Calculated properties

Zn on Ga's site at the Ga core of the 90° Shockley partial in GaAs in F-43m (Burgers vector 1/6⟨112⟩, line along ⟨110⟩, glide plane (111), core structure: glide set, with the double-period reconstruction, one defect per 16.0 Å of line) was studied in DFT-r2SCAN, where its distance from Zn to its nearest atom (in the bulk, charge -1) equals 2.43 Å and its Löwdin charge of Zn (in the bulk, charge -1) equals 1.26 e. Within DFT-r2SCAN, substitutional Zn on the Ge site at the 30° Shockley partial dislocation in germanium (Ge) in Fd-3m, No. 227 (Burgers vector 1/6⟨112⟩, line along ⟨110⟩, glide plane (111), core structure: glide set, with its core atoms paired along the line, one defect per 16.1 Å of line) is found to have a distance from Zn to its nearest atom (at the core, charge -2) of 2.38 Å, a Löwdin charge of Zn (at the core, charge -2) of 1.26 e, a distance of its best site from the core's centre (charge -2) of 3.3 Å and an excess Voronoi volume of its best site in the clean core (charge -2) of 5.8 %.